Simulation summary

Within DFT-HSE06, a neutral vacancy on the Sc sublattice in ScMnCo₂C in P2/m, No. 10 (30-atom host supercell) is found to have an average DOS within approximately ±0.4 eV of the Fermi level of 0.247 states/eV per atom, a spin polarization P close to the Fermi level of 32.76 %, a total spin magnetic moment of the cell of 34.17 Bohr magnetons and a largest local magnetic moment (spin contribution) of 3.197 Bohr magnetons.

Within BEEF-vdW, Hf₃Ga₃Al₄Tl₂ in F222, No. 22 is found to have an average DOS within approximately ±0.4 eV of the Fermi level of 0.308 states/eV per atom and a formation energy referenced to the I4/mmm phases of HfGaAl₂ and HfGaTl₂ of 41.51 meV per atom.

Within DFT-HSE06, Tl substituting for In (site 2 of 2) in Y12In3Al in P4/mmm (1 in 6) is found to have an average DOS within approximately ±0.4 eV of the Fermi level of 1.076 states/eV per atom.

A neutral Ba vacancy (20-fold site) in Ba3Rh7B2 in C2/m (36-atom cell) was studied in DFT-r2SCAN, where its average DOS within approximately ±0.4 eV of the Fermi level equals 0.840 states/eV per atom.

Within DFT-HSE06, Mg₂ScTiRh₂Pt₂ in P-42m, No. 111 is found to have an average DOS within approximately ±0.4 eV of the Fermi level of 0.373 states/eV per atom.

A neutral vacancy on the Nb sublattice (next to 12 Co and 4 Nb) in TiNb₃Co₈ in P3m1, No. 156 (36-atom host supercell) was studied in DFT-r2SCAN (remark: doubtful), where its average DOS within approximately ±0.4 eV of the Fermi level equals 1.192 states/eV per atom, its spin polarization P close to the Fermi level equals -20.09 %, its total spin magnetic moment of the cell equals 34.64 Bohr magnetons and its largest local magnetic moment (spin contribution) equals 1.788 Bohr magnetons.

Within vdW-DF-cx, a neutral vacancy on the Co sublattice in HfCoAl₅ in P4/mmm, No. 123 (28-atom host supercell) is found to have an average DOS within approximately ±0.4 eV of the Fermi level of 0.372 states/eV per atom.

Within DFT-HSE06, a P dopant on a N site in Sc₃InN₂ in P6₃/mmc, No. 194 (6.25% P-doped) is found to have an average DOS within approximately ±0.4 eV of the Fermi level of 0.246 states/eV per atom.

Neutral Ag on the Sr site (4-fold site) in Sr₃Ag₂ in R-3, No. 148 (30-atom host supercell) was studied in vdW-DF-C09, where its average DOS within approximately ±0.4 eV of the Fermi level equals 0.636 states/eV per atom.

ZrNb3C4 in R-3m was studied in DFT-r2SCAN, where its average DOS within approximately ±0.4 eV of the Fermi level equals 0.322 states/eV per atom.

Zr substituting for Ta in TiTaCo5Pt in Pmm2 (1 in 4) was studied in r2SCAN-L, where its average DOS within approximately ±0.4 eV of the Fermi level equals 1.010 states/eV per atom.

Within OFR2, a neutral Pt-on-Zn antisite in ScPt2Zn in I4/mmm (32-atom cell) is found to have an average DOS within approximately ±0.4 eV of the Fermi level of 0.295 states/eV per atom.

Hf₂Ti₂NiPd in Pmn2₁, No. 31 was studied in DFT-r2SCAN, where its average DOS within approximately ±0.4 eV of the Fermi level equals 0.908 states/eV per atom and its formation energy referenced to the Pnma phases of HfTiNi and HfTiPd equals 7.598 meV per atom.

Within r2SCAN+rVV10, a Cu dopant on an Au site in Au₂In in I4/mmm, No. 139 (1 out of 18) is found to have an average DOS within approximately ±0.4 eV of the Fermi level of 0.310 states/eV per atom.

Within r2SCAN+SOC, Ti10ZnSb5 in C2 (remark: doubtful: the average over energy may be far from the value at the Fermi level itself, and can even change the other way) is found to have an average DOS within approximately ±0.4 eV of the Fermi level of 0.838 states/eV per atom.

TaRuCuPt₃ in R3m, No. 160 was studied in DFT-r2SCAN, where its average DOS within approximately ±0.4 eV of the Fermi level equals 0.854 states/eV per atom and its maximum zone-centre vibrational frequency of the computational cell equals 373.5 cm⁻¹.